Computed values

DFT-PBEsol predicts that F at the coincidence interface of Al(111) with Ti-terminated TiN(111) (one solute atom per 0.90 nm², matched at 13:12 surface cells, rotated by 16.1°, TiN strained by -1.7% and -1.7%) (remark: not checked against measurements; an idealized interface, with no sites tried inside the TiN) has a segregation energy from its most stable form, off the lattice sites beside an empty Al site, in bulk Al (negative if bound) (most stable site) of -0.68 eV.